Simulation summary

## wurtzite Zn0.67Mg0.33O with Ge on 2.08% of the cation sites and compensating vacancies on 2.08% of the cation sites, stress-free, one quasi-random Zn30Mg16GeO48 cell
r2SCAN results
remark: not checked against measurements
ε$_⊥$^S (static, E ⊥ c): 7.50
static dielectric constant along c at fixed strain: 8.61

## wurtzite Al$_{0.67}$Sc$_{0.33}$N with Be on 2.08% of the cation sites and O on 2.08% of the anion sites, stress-free, one quasi-random Al31Sc16BeN47O cell
PBEsol results
ε$_⊥$^S (static, E ⊥ c): 9.97
static dielectric constant along c at fixed strain: 14.14

## wurtzite AlN with Mg on 2.08% of the cation sites and O on 2.08% of the anion sites, stress-free, one quasi-random Al47MgN47O cell
LDA results
ε$_⊥$^S (static, E ⊥ c): 8.03
static dielectric constant along c at fixed strain: 9.56

## selenium-substituted ZnO in the wurtzite structure at an anion-site concentration of 2.08%, stress-free, Zn48O47Se cell
PBEsol results
remark: not checked against measurements; the gap is narrow, which makes responses unsure
ε$_⊥$^S (static, E ⊥ c): 10.26
static dielectric constant along c at fixed strain: 11.15

## wz-Zn$_{0.67}$Mg$_{0.33}$O with a cation-site Ca concentration of 8.33%, stress-free, one quasi-random Zn28Mg16Ca4O48 cell
r2SCAN+rVV10 results
remark: not checked against measurements
ε$_⊥$^S (static, E ⊥ c): 7.24
static dielectric constant along c at fixed strain: 8.50

## wurtzite AlN with Ti on 4.17% of the cation sites and C on 4.17% of the anion sites, stress-free, one quasi-random Al46Ti2C2N46 cell
r2SCAN+rVV10 results
ε$_⊥$^S (static, E ⊥ c): 8.11
static dielectric constant along c at fixed strain: 10.04

## wurtzite AlN with Zn on 6.25% of the cation sites and compensating vacancies on 2.08% of the N sites, stress-free, one quasi-random Al45Zn3N47 cell
LDA results
ε$_⊥$^S (static, E ⊥ c): 8.27
static dielectric constant along c at fixed strain: 10.00

## wurtzite Al$_{0.75}$Sc$_{0.25}$N with zirconium substituted on 6.25% of cation sites and a compensating cation-vacancy concentration of 2.08% of cation sites, (0001) film at +2% biaxial strain, one quasi-random Al32Sc12Zr3N48 cell
r2SCAN results
remark: not checked against measurements
ε$_⊥$^S (static, E ⊥ c): 10.01
static dielectric constant along c at fixed strain: 16.67

## wz-Al$_{0.67}$Sc$_{0.33}$N with a cation-site Lu concentration of 2.08%, stress-free, one quasi-random Al31Sc16LuN48 cell
PBEsol results
ε$_⊥$^S (static, E ⊥ c): 10.07
static dielectric constant along c at fixed strain: 14.05

## wz-AlN with a cation-site Y concentration of 8.33%, (0001) film at -2% biaxial strain, one quasi-random Al44Y4N48 cell
LDA results
remark: not checked against measurements
ε$_⊥$^S (static, E ⊥ c): 8.56
static dielectric constant along c at fixed strain: 10.16

## wurtzite AlN, (0001) film at +3% biaxial strain
LDA results
remark: not checked against measurements
ε$_⊥$^S (static, E ⊥ c): 8.60
static dielectric constant along c at fixed strain: 10.27

## wz-GaN with a cation-site Sc concentration of 41.7%, (0001) film at +1% biaxial strain, one quasi-random Ga28Sc20N48 cell
r2SCAN results
remark: not checked against measurements
ε$_⊥$^S (static, E ⊥ c): 11.15
static dielectric constant along c at fixed strain: 14.67

## wz-GaN with a cation-site Gd concentration of 16.7%, (0001) film at +3% biaxial strain, one quasi-random Ga40Gd8N48 cell
PBEsol results
remark: not checked against measurements
ε$_⊥$^S (static, E ⊥ c): 12.43
static dielectric constant along c at fixed strain: 14.67

## wz-AlN with a cation-site Lu concentration of 4.17%, stress-free, one quasi-random Al46Lu2N48 cell
LDA results
ε$_⊥$^S (static, E ⊥ c): 8.29
static dielectric constant along c at fixed strain: 9.87

## wurtzite AlN with Ca on 16.7% of the cation sites and Zr on 16.7% of the cation sites, (0001) film at 0% biaxial strain, one quasi-random Al32Ca8Zr8N48 cell
PBEsol results
remark: not checked against measurements
ε$_⊥$^S (static, E ⊥ c): 10.85
static dielectric constant along c at fixed strain: 14.15

## wz-ZnO with a cation-site Mg concentration of 50%, (0001) film at +1% biaxial strain, one quasi-random Zn24Mg24O48 cell
r2SCAN results
remark: not checked against measurements
ε$_⊥$^S (static, E ⊥ c): 6.87
static dielectric constant along c at fixed strain: 8.16

## wz-GaN with a cation-site Lu concentration of 33.3%, (0001) film at -2% biaxial strain, one quasi-random Ga32Lu16N48 cell
r2SCAN results
remark: not checked against measurements
ε$_⊥$^S (static, E ⊥ c): 10.18
static dielectric constant along c at fixed strain: 11.98

## wurtzite polymorph of GaN, (0001) film at +1% biaxial strain
r2SCAN results
remark: not checked against measurements
ε$_⊥$^S (static, E ⊥ c): 9.92
static dielectric constant along c at fixed strain: 10.74

## wurtzite-structure AlN with an overall cation-site Sc fraction of 33.3% and the dopants filling adjacent cation layers along c in turn, stress-free, Al32Sc16N48 cell
HSE06 results
ε$_⊥$^S (static, E ⊥ c): 9.50
static dielectric constant along c at fixed strain: 10.82

## wurtzite-type ZnO with sodium substituted on 8.33% and indium on 8.33% of the cation sites, stress-free, one quasi-random Zn40Na4In4O48 cell
r2SCAN results
remark: not checked against measurements
ε$_⊥$^S (static, E ⊥ c): 9.15
static dielectric constant along c at fixed strain: 10.26

## wurtzite Al0.75Sc0.25N with O on 6.25% of the anion sites and compensating vacancies on 2.08% of the cation sites, (0001) film at 0% biaxial strain, one quasi-random Al35Sc12N45O3 cell
r2SCAN+rVV10 results
remark: not checked against measurements
ε$_⊥$^S (static, E ⊥ c): 8.85
static dielectric constant along c at fixed strain: 11.52

## wz-AlN with a cation-site Gd concentration of 8.33%, (0001) film at -2% biaxial strain, one quasi-random Al44Gd4N48 cell
r2SCAN results
remark: not checked against measurements
ε$_⊥$^S (static, E ⊥ c): 8.34
static dielectric constant along c at fixed strain: 9.92

## wurtzite AlN with Zn on 8.33% of the cation sites and Ge on 8.33% of the cation sites, stress-free, one quasi-random Al40Zn4Ge4N48 cell
PBEsol results
ε$_⊥$^S (static, E ⊥ c): 8.74
static dielectric constant along c at fixed strain: 10.30

## wurtzite-type AlN with calcium substituted on 8.33% and zirconium on 8.33% of the cation sites, stress-free, one quasi-random Al40Ca4Zr4N48 cell
LDA results
ε$_⊥$^S (static, E ⊥ c): 9.38
static dielectric constant along c at fixed strain: 11.83

## wurtzite AlN with Sc on 4.17% of the cation sites, stress-free, one quasi-random Al46Sc2N48 cell
r2SCAN results
ε$_⊥$^S (static, E ⊥ c): 7.99
static dielectric constant along c at fixed strain: 9.54

## wurtzite AlN with Y on 25% of the cation sites, with the dopants filling adjacent basal planes in turn, stress-free, Al36Y12N48 cell
PBEsol results
remark: the cell is held, and may deform if free
ε$_⊥$^S (static, E ⊥ c): 11.19
static dielectric constant along c at fixed strain: 10.95

## wz-GaN with a cation-site Gd concentration of 8.33%, (0001) film at +2% biaxial strain, one quasi-random Ga44Gd4N48 cell
r2SCAN results
remark: not checked against measurements
ε$_⊥$^S (static, E ⊥ c): 10.97
static dielectric constant along c at fixed strain: 12.14

## wz-GaN with a cation-site In concentration of 33.3%, stress-free, one quasi-random Ga32In16N48 cell
r2SCAN+rVV10 results
remark: not checked against measurements
ε$_⊥$^S (static, E ⊥ c): 10.70
static dielectric constant along c at fixed strain: 11.85

## wurtzite Ga0.75Sc0.25N with compensating vacancies on 4.17% of the cation sites and compensating vacancies on 4.17% of the N sites, stress-free, one quasi-random Ga34Sc12N46 cell
LDA results
remark: not checked against measurements
ε$_⊥$^S (static, E ⊥ c): 12.04
static dielectric constant along c at fixed strain: 13.85

## wz-GaN with a cation-site Lu concentration of 8.33%, (0001) film at -1% biaxial strain, one quasi-random Ga44Lu4N48 cell
PBEsol results
remark: not checked against measurements
ε$_⊥$^S (static, E ⊥ c): 10.14
static dielectric constant along c at fixed strain: 11.52

## wz-GaN with a cation-site Er concentration of 4.17%, stress-free, one quasi-random Ga46Er2N48 cell
r2SCAN+rVV10 results
remark: not checked against measurements
ε$_⊥$^S (static, E ⊥ c): 9.77
static dielectric constant along c at fixed strain: 10.86

## wurtzite Al0.67Sc0.33N with Gd on 8.33% of the cation sites, stress-free, one quasi-random Al28Sc16Gd4N48 cell
r2SCAN results
ε$_⊥$^S (static, E ⊥ c): 10.27
static dielectric constant along c at fixed strain: 13.93